A Bi dopant on a Sb site (Bi_Sb) in tetragonal ordered Ga0.5Al0.5Sb [P-4m2] (substitution level 1/16) was studied in revPBE (remark: doubtful: it includes the strain energy of another functional's geometry), where its substitution energy E_sub equals 0.49 eV.